Computed values

Calculations on O16 Sr2 Zr7 (space group R-3) with DD-r2SCANH with spin-orbit coupling yield a calculated bandgap energy of 6.54 eV.

With DFT-HSE06, we obtain for Hf2 O12 P2 Se1 (space group Pc) a calculated bandgap energy of 5.60 eV.